Q: What does PBEsol give for the neutral point defect V_Ti in barium titanium nitride (BaTiN2) (space group P4/nmm) (32-atom cell, chemical potentials of the pure elements) (remark: doubtful)?
A: The formation enthalpy is 10.14 eV.

Q: What does HSE06 give for a neutral Ir interstitial in Y2IrRh3Ge4 (space group P-4m2) (30-atom cell, from the pure elements) (remark: doubtful: it includes the strain energy of another functional's geometry)?
A: The formation enthalpy is 2.04 eV.

Q: What does PBEsol give for the neutral point defect Cr_Ir in CrIrAl2 intermetallic (space group Fm-3m) (32-atom cell, chemical potentials of the pure elements)?
A: The formation enthalpy is 1.98 eV.

Task: estimate the SevenNet-0 (machine-learned potential) result for the neutral point defect Vac_Ni (site 1 of 5) in vanadium nickel germanide (VNi14Ge) (space group P4/mmm) (32-atom cell, chemical potentials of the pure elements).
Answer: formation enthalpy 1.34 eV

Q: What does MACE-MPA-0 (machine-learned potential) give for the neutral point defect V_Mn (next to 2 Co, 8 Mn and 2 Pt) in Mn6CoPt intermetallic (space group P4/mmm) (32-atom cell, chemical potentials of the pure elements)?
A: The formation enthalpy is 1.81 eV.

Q: What does HSE06 give for the neutral point defect V_Sr in Sr2Au3Zn4Al intermetallic (space group P-4m2) (30-atom cell, chemical potentials of the pure elements) (remark: doubtful: it includes the strain energy of another functional's geometry)?
A: The formation enthalpy is 2.66 eV.

Q: What does PBEsol give for the neutral point defect Ir_Ga in Zr4IrGa intermetallic (space group P4/mcc) (24-atom cell, chemical potentials of the pure elements)?
A: The formation enthalpy is -0.43 eV.

Task: estimate the rev-vdW-DF2 result for a neutral Te interstitial in HfTi4Se8Te2 (space group P-3m1) (45-atom cell, from the pure elements) (remark: doubtful: it includes the strain energy of another functional's geometry).
Answer: formation enthalpy 2.59 eV

Task: estimate the r²SCAN+D3(BJ)+SOC result for the neutral point defect In_As (site 5 of 5) in In6NAs5 (space group P3m1) (36-atom cell, chemical potentials of the pure elements) (remark: doubtful: it includes the strain energy of another functional's geometry).
Answer: formation enthalpy 2.27 eV

Task: estimate the MS-PBEl result for the neutral point defect Ag_Pt in PtPdAgGa intermetallic (space group P4mm) (32-atom cell, chemical potentials of the pure elements) (remark: doubtful: it includes the strain energy of another functional's geometry).
Answer: formation enthalpy 0.79 eV

Task: estimate the r2SCAN result for the neutral point defect V_Sb in calcium scandium antimonide (CaScSb) (space group P4/nmm) (24-atom cell, chemical potentials of the pure elements).
Answer: formation enthalpy 4.06 eV

Task: estimate the r2SCAN result for the neutral point defect V_Zr (next to 1 B and 5 N) in Zr5BN4 (space group I4/m) (30-atom cell, chemical potentials of the pure elements).
Answer: formation enthalpy 4.32 eV

Task: estimate the PBEsol result for the neutral point defect V_In in tantalum niobium indium sulfide (Ta2NbIn2S6) (space group C2) (33-atom cell, chemical potentials of the pure elements).
Answer: formation enthalpy 0.18 eV

Q: What does r2SCAN give for a neutral Al vacancy (site 1 of 5) in InAl7N8 (space group Cm) (32-atom cell, from the pure elements)?
A: The formation enthalpy is 8.96 eV.

Task: estimate the N12 result for the neutral point defect V_Mo (site 2 of 4) in Mo4STe7 (space group P1) (24-atom cell, chemical potentials of the pure elements) (remark: doubtful: it includes the strain energy of another functional's geometry).
Answer: formation enthalpy 3.62 eV

Q: What does r2SCAN give for the neutral point defect V_Al (next to 12 Al, 1 Ca and 1 Rh) in CaRhAl11 intermetallic (space group P-1) (26-atom cell, chemical potentials of the pure elements)?
A: The formation enthalpy is 0.86 eV.

Task: estimate the r2SCAN result for the neutral point defect B_i in CaRh6Ge3Sb (space group P-6m2) (33-atom cell, chemical potentials of the pure elements).
Answer: formation enthalpy 1.16 eV

Task: estimate the HSE06 result for the neutral point defect Y_Cu in YScCu intermetallic (space group I4mm) (27-atom cell, chemical potentials of the pure elements) (remark: doubtful: it includes the strain energy of another functional's geometry).
Answer: formation enthalpy 2.08 eV

Q: What does r²SCAN+rVV10 give for the neutral point defect V_Ni in NbNiSn intermetallic (space group P6_3/mmc) (36-atom cell, chemical potentials of the pure elements)?
A: The formation enthalpy is 0.75 eV.

Q: What does mBEEF give for the neutral point defect H_i in Ca2Ir4ZnGa3 intermetallic (space group P-4m2) (40-atom cell, chemical potentials of the pure elements) (remark: doubtful: it includes the strain energy of another functional's geometry)?
A: The formation enthalpy is 0.01 eV.

Task: estimate the PBEsol result for the neutral point defect V_Zn in MnAgZn intermetallic (space group P4/nmm) (24-atom cell, chemical potentials of the pure elements) (remark: doubtful: the cells may be in different spin or electronic states, so their differences needn't come from the stated change).
Answer: formation enthalpy 1.70 eV

Task: estimate the r²SCAN+D3(BJ)-ATM result for the neutral point defect H_i in K3BiAs6Se12 (space group P-3) (44-atom cell, chemical potentials of the pure elements) (remark: doubtful: it includes the strain energy of another functional's geometry).
Answer: formation enthalpy 1.46 eV

Task: estimate the MACE-MPA-0+D3(BJ) (machine-learned potential) result for the neutral point defect V_Sn (site 2 of 2) in zirconium tin selenide (ZrSn4Se10) (space group P-3m1) (45-atom cell, chemical potentials of the pure elements).
Answer: formation enthalpy 4.11 eV

Q: What does MACE-MPA-0+D3(BJ) (machine-learned potential) give for the neutral point defect O_i in GaAl4As2Sb3 (space group P1) (40-atom cell, chemical potentials of the pure elements)?
A: The formation enthalpy is -2.78 eV.

Task: estimate the r²SCAN+SOC result for the neutral point defect V_Mo (next to 8 Ge and 2 Si) in Mo2SiGe3 (space group Cm) (36-atom cell, chemical potentials of the pure elements) (remark: doubtful: it includes the strain energy of another functional's geometry).
Answer: formation enthalpy 2.72 eV

Task: estimate the mBEEF result for the neutral point defect V_S (site 1 of 8) in niobium tungsten tin sulfide (NbW2SnS8) (space group P3m1) (36-atom cell, chemical potentials of the pure elements) (remark: doubtful: it includes the strain energy of another functional's geometry).
Answer: formation enthalpy 3.51 eV

Q: What does PBEsol give for the neutral point defect V_Mg in Ba3Mg2In7 intermetallic (space group C2/m) (36-atom cell, chemical potentials of the pure elements)?
A: The formation enthalpy is 0.64 eV.

Q: What does HSE06 give for a neutral Pd vacancy in Pd3AuP8 (space group R-3) (24-atom cell, from the pure elements) (remark: doubtful: it includes the strain energy of another functional's geometry)?
A: The formation enthalpy is 4.73 eV.

Task: estimate the PET-OMat-S (machine-learned potential) result for the neutral point defect V_Co (site 1 of 3) in YCo3 intermetallic (space group C2/m) (36-atom cell, Y-rich growth conditions).
Answer: formation enthalpy 1.35 eV

Q: What does r²SCAN+SOC give for a neutral La vacancy (next to 10 Pt and 8 Zn) in La2Pt5Zn5 (space group Pmmm) (24-atom cell, from the pure elements)?
A: The formation enthalpy is 4.83 eV.

Task: estimate the r2SCAN result for the neutral point defect Vac_V in V2Rh9Al intermetallic (space group P4/mmm) (48-atom cell, chemical potentials of the pure elements) (remark: doubtful).
Answer: formation enthalpy 3.73 eV

Q: What does PBEsol give for the neutral point defect V_O (site 3 of 3) in FeTeO3F (space group P2_1/c) (48-atom cell, chemical potentials of the pure elements) (remark: not the ground state)?
A: The formation enthalpy is 2.83 eV.